Calculated properties

| compound | symmetry | functional | remark | energy of mixing from Ir and Ni in the Fm-3m structure [meV/atom] |
|---|---|---|---|---|
| IrNi | P4/mmm, #123 | PBE | doubtful: the cell and its end members may not have kept one structure | 47.71 |